Computed values

tetragonal In3GaSb4 (No. 115), neutral Sb self-interstitial (Sb_i), 32-atom cell, from the pure elements; LAK (remark: doubtful: it includes the strain energy of another functional's geometry); formation energy 3.57 eV
cubic V12Al3Sn (No. 202); DFT (r2SCAN); theoretical band gap 0.00 eV
HfZr2TiN4 (P4mm), Mo substituting for Zr (site 1 of 2), 1 in 8; DFT (PBEsol); substitution energy 2.99 eV
In3AlP3Sb (Pm), Bi substituting for Sb, 1 in 4; OFR2 (remark: doubtful: it includes the strain energy of another functional's geometry); substitution energy 0.55 eV